Simulation summary

With PBEsol, we obtain for the (110) surface of CdHgTe2 [Pmc21] (8.0 Å film) a valence band maximum below the vacuum level of 5.09 eV.

Calculations on an ultrathin sheet of Hf₂ZrSe₆ [C2/m, no. 12] (layer number N = 1) with PET-MAD-S 1.6+D3(BJ) (machine-learned potential) yield a cleavage energy Ecl of 0.34 J/m^2.

With PBEsol, we obtain for rutile TiO₂(001) (5.9 Å slab) a specific surface energy of 1.12 J/m^2. Experiment gives TiO2 (rutile, P42/mnm) a mean surface energy of 2.2 J/m² (anhydrous surface).

With LDA, we obtain for a (110) film of HgMgS2 (about 11 Å thick ({100} on the underlying cubic axes), with Pb for the outermost Hg) an E_vac − EF of 4.16 eV.

With PBEsol, we obtain for the S(N) defect (site 3 of 5) in Nb₃MoCrN₅ [P3m1, no. 156] (5% S-doped) a near-Fermi-level density of states (DOS, window half-width ≈ 0.4 eV) of 0.446 states/eV per atom.

Calculations on the neutral Vac(Sb) defect (site 2 of 6) in InAlSb₂ [Cm, no. 8] (36 atoms/cell) with PBEsol (remark: doubtful) yield a total spin magnetic moment of the cell of 0.219 μB and a largest local magnetic moment (spin contribution) of 0.010 μB.

Calculations on CdZnSe2 [Pmc21] with r2SCAN yield an a of 4.139 Å, a lattice constant b of 7.259 Å, a unit-cell parameter c of 6.835 Å, a mass per unit volume of 5.429 g/cm3, a mean nearest-neighbour distance of 2.505 Å and a min. internuclear distance of 2.451 Å.

Calculations on the neutral Cuᵢ defect in MgMnS₂ [Pm, no. 6] (32-atom simulation cell, with respect to the elemental phases) with LDA (remark: doubtful: it includes the strain energy of another functional's geometry) yield a formation energy E_f of 0.89 eV.

Calculations on an ultrathin sheet of tolbachite (CuCl₂) (2-layer) with PBE+D3(BJ) (remark: doubtful: the gap is so narrow that the bands may be crossed or inverted) yield a theoretical electronic band gap of 0.14 eV.

Calculations on an ultrathin sheet of MgSn₃O₄ [I4mm, no. 107] (2-layer) with SevenNet-0+D3(BJ) (machine-learned potential) yield a cleavage energy Ecl of 0.40 J/m^2.

Calculations on fergusonite YNbO₄ with PBEsol (remark: doubtful) yield a me* of 1.33 mₑ.

Calculations on the (010) surface of TiTa [Cmmm] (9.3 Å film) with MACE-MPA-0 (machine-learned potential) yield a specific surface energy of 1.82 J/m^2.

Calculations on Hf₅NbN₆(100) [C2/m, no. 12] (9.5 Å slab) with PBE (remark: doubtful: it includes the strain energy of another functional's geometry) yield a specific surface energy of 2.74 J/m^2.

Calculations on CaIn₂Si₂ [P4mm, no. 99] with rSCAN (remark: doubtful: it includes the strain energy of another functional's geometry) yield a heat of formation of 0.01 eV per atom.

Calculations on K₂Ge₂CS(11-20) [P3m1, no. 156] (3.5 Å slab) with PBE+D3(BJ) (remark: doubtful: it includes the strain energy of another functional's geometry) yield a specific surface energy of 0.24 J/m^2.

With PBEsol, we obtain for Cs₂NF [Imm2, no. 44] an a of 3.703 Å, a lattice constant b of 7.479 Å, a unit-cell parameter c of 7.331 Å, a mass per unit volume of 4.889 g/cm3, a mean nearest-neighbour distance of 2.846 Å and a min. internuclear distance of 2.832 Å.